DD-PBE0 on HSE06 geometries predicts that Au on Si's site next to interstitial Cr in diamond cubic Si in Fd-3m (charge 0, spin 3/2, about C3v symmetry, nucleus: Cr with 9 Si at 2.51 to 2.75 Å and 1 Au at 2.61 Å, part of the defect and with the most spin) (remark: not checked against measurements; may be spin-contaminated; sensitive to the k-mesh) has a quadrupole coupling eQVzz/h of ⁵³Cr of 6.89 MHz.
r2SCAN on HSE06 geometries predicts that the Cr_Ti defect in rutile TiO2 (charge +1, spin 1/2, about C1 symmetry, nucleus: Cr with 6 O at 1.62 to 2.25 Å, part of the defect and with the most spin) (remark: not checked against measurements) has a quadrupole coupling eQVzz/h of ⁵³Cr of -37.2 MHz.
HSE06 hybrid DFT gives the Cr_La defect in hexagonal La2O3 in P-3m1 (charge -2, spin 5/2, about C1 symmetry, nucleus: Cr with 2 O at 2.03 Å, part of the defect and with the most spin) (remark: not checked against measurements; this charge is never the stable one; the ground state is unsure) a quadrupole coupling eQVzz/h of ⁵³Cr of 31.1 MHz and a field-gradient asymmetry η of 0.58.